We ran DFT (LDA) on Fe3CoNi in Cmcm (remark: doubtful: it includes the strain energy of another functional's geometry) and found that its enthalpy of mixing ΔH$_{mix}$ from the Fmmm end members Fe$_{3}$Co$_{2}$ and Fe$_{3}$Ni$_{2}$ is 43.11 meV atom⁻¹.